Na6AsPS4Se4 [P1], under biaxial strain of +1% in the (001) plane; PBEsol; lattice parameter a 7.161 Å; b lattice parameter 7.192 Å; lattice parameter c 7.103 Å; mass per unit volume 3.126 g/cm^3; mean NN distance 2.451 Å; shortest S–neighbor distance in the first coordination shell 2.055 Å
TiSi2O6 [C2], under biaxial strain of -1% in the (100) plane; PBEsol; lattice parameter a 9.428 Å; b lattice parameter 4.916 Å; lattice parameter c 5.631 Å; mass per unit volume 2.546 g/cm^3; mean NN distance 1.646 Å; shortest Ti–neighbor distance in the first coordination shell 1.801 Å
Si2GeN4 [P1], +0.5% uniaxial strain along [010]; PBEsol; lattice parameter a 5.730 Å; b lattice parameter 7.938 Å; lattice parameter c 7.932 Å; mass per unit volume 3.930 g/cm^3; mean NN distance 1.748 Å; shortest N–neighbor distance in the first coordination shell 1.707 Å
SnSi5C6 [P3m1], under biaxial strain of +1.2% in the (0001) plane; PBE; lattice parameter a 3.215 Å; lattice parameter c 15.63 Å; mass per unit volume 3.930 g/cm^3; mean NN distance 1.912 Å; shortest C–neighbor distance in the first coordination shell 1.853 Å; maximum first-shell C–neighbour separation r_max 2.070 Å
Heusler AuAgZn2; PBEsol; lattice parameter a 6.240 Å; mass per unit volume 11.91 g/cm^3; mean NN distance 2.702 Å; shortest Au–neighbor distance in the first coordination shell 2.702 Å; maximum first-shell Au–neighbour separation r_max 2.702 Å [experiment: a = 6.294 Å (L2_1 Cu2MnAl type, slow cooled to room temperature)]
iron cobalt boride FeCoB [Amm2], under uniaxial strain of +1.5% in the [100] direction; PBE; lattice parameter a 7.203 Å; b lattice parameter 4.196 Å; lattice parameter c 7.062 Å; mass per unit volume 7.816 g/cm^3; mean NN distance 2.099 Å; shortest Fe–neighbor distance in the first coordination shell 2.143 Å
ZrTiInC [P-6m2]; r2SCAN; lattice parameter a 3.253 Å; lattice parameter c 14.62 Å; mass per unit volume 6.591 g/cm^3; mean NN distance 2.425 Å
ordered Cd0.5Zn0.5Se0.5Te0.5 [Pmm2]; LDA; lattice parameter a 4.212 Å; b lattice parameter 4.264 Å; lattice parameter c 6.039 Å; mass per unit volume 5.885 g/cm^3; mean NN distance 2.535 Å
magnesium copper oxide MgCu2O3 [P3m1], under 16 GPa pressure; PBEsol; lattice parameter a 3.121 Å; lattice parameter c 7.333 Å; mass per unit volume 5.351 g/cm^3; mean NN distance 1.877 Å; average distance from the Cu site to its 4 nearest neighbors 1.886 Å
ordered In0.5GaAl0.5O3 [Cm], under uniaxial strain of -1% in the [001] direction; PBE; lattice parameter a 12.65 Å; b lattice parameter 3.131 Å; lattice parameter c 5.925 Å; mass per unit volume 5.475 g/cm^3; mean NN distance 1.899 Å; shortest Ga–neighbor distance in the first coordination shell 1.841 Å
vanadium bismuth antimonide V6BiSb [P-6m2], under biaxial strain of +1% in the (11-20) plane; PBE; lattice parameter a 5.694 Å; lattice parameter c 4.650 Å; mass per unit volume 8.170 g/cm^3; mean NN distance 2.543 Å; shortest Sb–neighbor distance in the first coordination shell 2.813 Å; maximum first-shell Sb–neighbour separation r_max 2.970 Å
ordered LiFeP0.5As0.5 [P4mm], under uniaxial strain of -2.25% in the [001] direction; PBEsol; lattice parameter a 3.720 Å; lattice parameter c 5.847 Å; mass per unit volume 4.749 g/cm^3; mean NN distance 2.345 Å; shortest P–neighbor distance in the first coordination shell 2.193 Å; maximum first-shell P–neighbour separation r_max 2.193 Å
potassium sodium sulfide KNa5S6 [Amm2]; LDA; lattice parameter a 5.214 Å; b lattice parameter 13.17 Å; lattice parameter c 7.690 Å; mass per unit volume 2.178 g/cm^3; mean NN distance 2.484 Å
barium titanium tin oxide Ba2TiSnO6 [P4/mmm], under biaxial strain of -3% in the (001) plane; PBE; lattice parameter a 5.629 Å; lattice parameter c 4.222 Å; mass per unit volume 6.669 g/cm^3; mean NN distance 2.157 Å; shortest Ba–neighbor distance in the first coordination shell 2.814 Å; maximum first-shell Ba–neighbour separation r_max 2.902 Å
α-quartz SiO2, under biaxial strain of +1% in the (11-20) plane; PBE; lattice parameter a 5.054 Å; lattice parameter c 5.562 Å; mass per unit volume 2.447 g/cm^3; mean NN distance 1.624 Å; shortest O–neighbor distance in the first coordination shell 1.624 Å; maximum first-shell O–neighbour separation r_max 1.627 Å [experiment: unstrained SiO2 (quartz, P3121): a = 4.913, c = 5.405 Å (298 K); unstrained SiO2 (α-quartz, P3121): density = 2.648 g/cm³]
manganese selenide MnSe [R-3m], under biaxial strain of +0.75% in the (0001) plane; PBEsol; lattice parameter a 3.782 Å; lattice parameter c 9.080 Å; mass per unit volume 5.930 g/cm^3; mean NN distance 2.657 Å; shortest Se–neighbor distance in the first coordination shell 2.657 Å; maximum first-shell Se–neighbour separation r_max 2.657 Å [experiment: unstrained MnSe (Fm-3m): density = 5.59 g/cm³]
barium calcium vanadium oxide BaCaVO4 [I4mm]; PBEsol; lattice parameter a 3.811 Å; lattice parameter c 12.70 Å; mass per unit volume 5.265 g/cm^3; mean NN distance 2.099 Å; shortest Ca–neighbor distance in the first coordination shell 2.529 Å; maximum first-shell Ca–neighbour separation r_max 2.702 Å
lead zinc sulfide PbZnS2 [R-3m]; PBE; lattice parameter a 3.895 Å; lattice parameter c 19.57 Å; mass per unit volume 6.521 g/cm^3; mean NN distance 2.703 Å
Ta2Nb2SSe7, sheet; PBEsol; lattice parameter a 6.830 Å; b lattice parameter 11.83 Å; mean NN distance 2.538 Å; thickness between the outermost atoms 3.355 Å
rutile NbO2 [P42/mnm]; LDA; lattice parameter a 4.888 Å; lattice parameter c 2.874 Å; mass per unit volume 6.042 g/cm^3; mean NN distance 2.000 Å [experiment: a = 4.82, c = 2.98 Å (C4 (rutile type)), density = 5.9 g/cm³ (rutile type)]
ordered Cd0.5Zn0.5O [P3m1], under biaxial strain of -2.25% in the (0001) plane; PBEsol; lattice parameter a 3.303 Å; lattice parameter c 5.756 Å; mass per unit volume 6.404 g/cm^3; mean NN distance 2.006 Å; shortest O–neighbor distance in the first coordination shell 1.928 Å; maximum first-shell O–neighbour separation r_max 2.181 Å
Si5C3Ge2 [R3m], under 1.5 GPa pressure; PBEsol; lattice parameter a 3.474 Å; lattice parameter c 43.25 Å; mass per unit volume 3.546 g/cm^3; mean NN distance 2.045 Å; shortest Ge–neighbor distance in the first coordination shell 1.987 Å; maximum first-shell Ge–neighbour separation r_max 2.336 Å
Ge5Si2C3 [Cm]; r2SCAN; lattice parameter a 21.09 Å; b lattice parameter 2.859 Å; lattice parameter c 4.767 Å; mass per unit volume 5.373 g/cm^3; mean NN distance 2.032 Å; interaxial angle β in the conventional cell 101.8 °
ordered Ge0.75Si1.25C [Pm], under biaxial strain of +1.2% in the (100) plane; r2SCAN; lattice parameter a 4.822 Å; b lattice parameter 3.036 Å; lattice parameter c 11.31 Å; mass per unit volume 4.076 g/cm^3; mean NN distance 1.942 Å; shortest Si–neighbor distance in the first coordination shell 1.848 Å